1. TlSmS<sub>2</sub> (R-3m): DFT (r2SCAN) electronic dielectric permittivity ε<sub>el</sub> (r2SCAN meta-GGA) 6.69